We ran r2SCAN on an In atom (bonded to 6 O; 3.59 Å from the defect) at an O vacancy (charge +2; the missing O was bonded to 1 In, 1 Ga and 1 Zn; nearest metals Zn at 2.2 Å, Ga at 2.5 Å, In at 2.7 Å, Ga at 3.2 Å and In at 3.4 Å) in InGaZnO₄ quenched into the amorphous state at 3 K ps⁻¹ (remark: not checked against measurements; a learned potential made the glass; without the cell's charged background, about 0.2 eV higher per unit of positive charge; with the core hole its sign may differ) and found that its In 1s XPS binding energy shift (initial-state approximation) referenced to the mean of all In sites in the defect-free film is 0.64 eV and its In 1s binding energy shift in the initial-state approximation, relative to the same atom without the defect is 0.16 eV. We ran r2SCAN on an In atom (bonded to 5 O; to 6 O without the defect; 2.80 Å from the defect) at an O vacancy holding one H (charge +1; as H on metal; the missing O was bonded to 3 In; nearest metals In at 2.3 Å, In at 2.7 Å, In at 2.8 Å, In at 2.8 Å and In at 3.6 Å) in a-In₂O₃ (remark: not checked against measurements; a learned potential made the glass; without the cell's charged background, about 0.2 eV higher per unit of positive charge; with the core hole its sign may differ) and found that its In 1s XPS binding energy shift (initial-state approximation) referenced to the mean of all In sites in the defect-free film is 0.40 eV and its In 1s binding energy shift in the initial-state approximation, relative to the same atom without the defect is 0.37 eV. When an In atom (with a share of the trapped electrons; neighbours O at 2.06, 2.10 and 2.16 Å; nearest metal In at 2.90 Å; 3.69 Å from the defect) at an O vacancy holding one H (charge -1; as H on metal; the missing O was bonded to 4 In; nearest metals In at 1.8 Å, In at 2.0 Å, In at 2.6 Å, In at 2.8 Å and In at 3.4 Å) in amorphous In-Ga-Zn oxide (In:Ga:Zn = 4:1:1) is calculated with r2SCAN (remark: not checked against measurements; a learned potential made the glass; it may ionize in a larger cell; metals trap two of the electrons, and in HSE06 such forms are almost never as stable as charge +1; without the cell's charged background, about 0.2 eV higher per unit of positive charge; with the core hole its sign may differ), the In 1s XPS binding energy shift (initial-state approximation) referenced to the mean of all In sites in the defect-free film is 0.15 eV and the In 1s binding energy shift in the initial-state approximation, relative to the same atom without the defect is 0.77 eV. When an In atom (bonded to 5 O; to 6 O without the defect; 2.37 Å from the defect) at an O vacancy holding one H (charge -1; as H on metal; the missing O was bonded to 3 In and 1 Ga; nearest metals Ga at 1.6 Å, In at 2.2 Å, In at 2.4 Å, In at 2.5 Å and Ga at 3.4 Å) in amorphous oxide with a metal composition of In:Ga:Zn = 2:1:2 is calculated with r2SCAN (remark: not checked against measurements; a learned potential made the glass; it may ionize in a larger cell; metals trap two of the electrons, and in HSE06 such forms are almost never as stable as charge +1; includes a lasting rearrangement of the glass; without the cell's charged background, about 0.2 eV higher per unit of positive charge; with the core hole its sign may differ), the In 1s XPS binding energy shift (initial-state approximation) referenced to the mean of all In sites in the defect-free film is -0.13 eV and the In 1s binding energy shift in the initial-state approximation, relative to the same atom without the defect is 0.38 eV. We ran r2SCAN on an In atom (bonded to 5 O and 1 H; to 6 O without the defect; 2.28 Å from the defect) at an O vacancy holding two H (charge +2; as one H on metal and a hydroxyl; the missing O was bonded to 3 In; nearest metals In at 2.1 Å, In at 2.1 Å, In at 2.3 Å, In at 3.4 Å and In at 3.6 Å) in a-In-Zn-O (cation ratio In:Zn = 5:1) (remark: not checked against measurements; a learned potential made the glass; includes a lasting rearrangement of the glass; without the cell's charged background, about 0.2 eV higher per unit of positive charge; with the core hole its sign may differ) and found that its In 1s XPS binding energy shift (initial-state approximation) referenced to the mean of all In sites in the defect-free film is 0.25 eV and its In 1s binding energy shift in the initial-state approximation, relative to the same atom without the defect is 0.38 eV. We ran r2SCAN on an In atom (bonded to 6 O; 3.02 Å from the defect) at interstitial H (charge -1; as H on metal; nearest metals Ga at 1.9 Å, In at 2.0 Å, Zn at 2.5 Å, In at 3.0 Å and In at 3.1 Å) in amorphous oxide with a metal composition of In:Ga:Zn = 2:1:1 (remark: not checked against measurements; a learned potential made the glass; usually not the lowest form at this charge; without the cell's charged background, about 0.2 eV higher per unit of positive charge; with the core hole its sign may differ) and found that its In 1s XPS binding energy shift (initial-state approximation) referenced to the mean of all In sites in the defect-free film is -0.38 eV and its In 1s binding energy shift in the initial-state approximation, relative to the same atom without the defect is -0.02 eV.